At the PBEsol+D3 level, RbAu4Al6 (space group P-6m2) shows a DOS within ~0.4 eV of E_F of 0.294 states/eV per atom.
At the PBEsol level, W2C (space group Pbcn) (+0.8% uniaxial strain along [001]) shows a DOS within ~0.4 eV of E_F of 0.473 states/eV per atom, an energy difference ΔE with respect to the unstrained lattice of 0.949 meV per atom and a σ (uniaxial, tension positive) of 3.374 GPa.
According to PBEsol, Co2NiSi6 (space group Cmcm) has a DOS within ~0.4 eV of E_F of 0.261 states/eV per atom and an energy difference ΔE with respect to the I4/mmm ordered configuration of -3.314 meV per atom.
At the PBE+D3(BJ) level, Ta2WMoSe8 (space group P3m1) shows a DOS within ~0.4 eV of E_F of 0.354 states/eV per atom.